First-principles data

Within TM, Li₃NbS₃Te in R3m (+1% biaxial strain in the (0001) plane) is found to have a strain energy Es of -0.611 meV atom⁻¹ and a mean in-plane normal stress in the tension-positive convention of 0.155 GPa.
Ca3MgPNI2 in Pm was studied in r2SCAN+rVV10, where its formation energy per atom equals -1.5 eV/atom.